DFT results

compound & symmetry & case & method & remark & conduction band minimum below the vacuum level [eV] & observed \\
\hline
SrGeN2 & P21/c & (001) face, 13.1 Å slab & DFT-LDA & - & 2.03 & - \\
Cu2SiS3 & Cmc21 & (100) face, 5.4 Å slab & DFT-LDA & - & 3.91 & - \\
TlOCl & - & I on the Cl site in a sheet, 1 out of 8 & r²SCAN & doubtful & 6.05 & - \\
NaAgF2 & C2/m & (100) face, 5.4 Å slab & GGA-PBEsol & - & 3.64 & - \\
ordered Cd0.2Zn0.8S0.4Te0.6 & R3m & (11-20) face, 4.2 Å slab & GGA-PBEsol & - & 3.23 & - \\
SrS2O6 & - & 2D slab & HISS & - & 1.72 & - \\
Zr2TiS6 & C2/m & 2D slab, 1-layer slab & r²SCAN & - & 5.59 & - \\
Tl3OAt & P63/mmc & (10-10) face, 12.4 Å slab & EV93 & - & 2.59 & - \\
ZrSe2I2 & - & Hf on the Zr site in a sheet, dopant: Hf, 25% & HSE & - & 4.17 & - \\
Cd3Zn2S5 & - & (100) film, about 8 Å thick ({110} on the underlying cubic axes) & sX-LDA & - & 4.10 & - \\
InGeI3 & Cmcm & (110) face, 12.4 Å slab & vdW-DF3-opt1 & doubtful: the cells may differ in a second way, such as a distortion that only some of them made, so their differences needn't come from the stated change & 4.01 & - \\
BaMgAsH & P3m1 & (11-20) surface, 4.5 Å film & HSE & - & 1.90 & - \\
wolframite-type GaNbO4 & - & (001) face, 7.4 Å slab & GGA-PBEsol & - & 4.16 & - \\
ordered InP0.75As0.25 & P3m1 & (11-20) face, 8.4 Å slab & SOGGA & - & 3.87 & - \\
ScBi3O6 & P21/c & (010) surface, 6.2 Å film & r2SCAN+rVV10 & - & 3.16 & - \\
TeO3 & C2/m & 2D slab, 3-layer & r2SCAN+rVV10 & - & 6.41 & - \\
ordered Bi2S2.5Se0.5 & C2/m & (010) face, 4.0 Å slab & DFT-LDA & - & 4.43 & - \\
GaN & - & (110) surface slab, around 8 angstroms thick, outermost gallium swapped out for scandium & DFT-LDA & - & 2.49 & - \\
AgZn2BO4 & I-42m & (100) surface, 9.5 Å film & r²SCAN & - & 5.49 & - \\
SnO2 & Pnma & (001) face, 11.3 Å slab & PBEsol+D3 & - & 6.52 & SnO2 (P42/mnm): electron affinity 4.8 eV \\
ordered Cd0.4Hg0.4Zn0.2Se & I-4m2 & (100) face, 4.2 Å slab & r2SCAN+rVV10 & - & 3.97 & - \\
InI2 & Pnna & (001) surface, 16.6 Å film & AM05 & - & 3.98 & - \\
ordered InTe0.5Se0.5 & - & 2D slab & DFT-LDA & doubtful & 4.89 & - \\
Nb3ReSe8 & Cm & 2D slab, 1-layer slab & HSEsol & doubtful: this k-mesh is coarse for a metal & 5.26 & - \\